Simulation summary

XeF₂ on bare TiN(111) (Ti termination), coverage 1.08 per nm², reacted: split into Xe (on Ti) and 2 × F (on Ti), 2 Xe-F bonds opened
functional: vdW-DF2
remark: the same calculation in r2SCAN+rVV10 missed its lab check
adsorption energy with surface reaction, referenced to the gas-phase molecule (exothermic negative): -9.73 eV

charge-compensated La/Al co-doped polar orthorhombic Hf₀.₅Zr₀.₅O₂ (Pca2_1) with La on 3.12% and Al on 3.12% of cation sites and vacancies on 1.56% of O sites, stress-free, one quasi-random Hf15Zr15LaAlO63 cell, single domain, axis 1 the long one and 3 along the polarization as counted from fluorite
functional: hybrid DFT (HSE06)
remark: not checked against measurements
piezo coefficient d33: -2.0 pm/V
piezo coefficient d31: -3.3 pm/V
piezo coefficient d32: -2.7 pm/V
piezo coefficient d15: -3.2 pm/V
piezo coefficient d24: 5.3 pm/V
thin-film piezoelectric coefficient d33,f along c, substrate-clamped: -3.74 pm/V